F5 Fr2 Hg1 Rb1 [Pmc21] | r²SCAN | V/N 23.9 Å3/atom
As2 Hf6 Rh1 [P-62m] | r²SCAN | V/N 19.2 Å3/atom